Simulation summary

Within DFT-HSE06, a neutral Ga-on-Rh antisite (GaRh) in LaRhGa3 [I4mm] (pure-element reservoirs, 25-atom supercell) (remark: doubtful: it includes the strain energy of another functional's geometry) is found to have a formation enthalpy of 0.54 eV. TiMo2Al8 [Cm] was studied in DFT-r2SCAN, where its electronic DOS in a window of about ±0.4 eV centered on the Fermi energy equals 0.405 states/eV per atom. Within DFT-HSE06, Fe substituting for Ir in RuIr3 [Pm-3m] (1 in 24) is found to have an electronic DOS in a window of about ±0.4 eV centered on the Fermi energy of 0.629 states/eV per atom, a spin polarisation of the electronic states near the Fermi level of -1.87 % and a highest spin magnetic moment among all atomic sites of 3.612 μ_B. Within DFT-r2SCAN, Ir replacing Co (IrCo) in Be4CoAl [F-43m] (1 of 8 replaced) is found to have a unit-cell parameter a of 5.959 Å, an average distance from the dopant site to its 16 nearest neighbors of 2.521 Å and a volume change per atom of 1.149 %. Within DFT (LDA), the Nb3In(110) surface [P4/mmm] (film 9.6 angstroms in thickness) (remark: doubtful) is found to have an electronic DOS in a window of about ±0.2 eV centered on the Fermi energy of 0.988 states/eV per atom. NaIrS2 [P-3m1] was studied in LAK (remark: doubtful: it includes the strain energy of another functional's geometry), where its enthalpy of formation equals -0.91 eV atom⁻¹. The (11-20) surface of Ga3AlAs3Sb [R3m] (10.2 Å film) was studied in HSEsol, where its electron affinity equals 4.16 eV. Si replacing Ti (SiTi) in rock-salt titanium mononitride [Fm-3m] (1 of 27 replaced) was studied in HSE12s, where its electronic DOS in a window of about ±0.4 eV centered on the Fermi energy equals 0.308 states/eV per atom.